Calculations on a (010) slab of MgAuBiTe3 (magnesium gold bismuth telluride) (No. 11) (8.8 Å thick) with HSE12s yield a calculated bandgap energy of 1.5 eV.
With PBEsol+SOC, we obtain for CoNiAgAl3 (I4/mmm) a calculated bandgap energy of 0.0 eV.
With HISS, we obtain for Mg2Cd3S3Se2 (Imm2) a calculated bandgap energy of 2.7 eV.
With DFT-HSE06, we obtain for a (100) slab of intermetallic Co2Pd6Ni (No. 69) (7.6 Å thick) a calculated bandgap energy of 0.0 eV.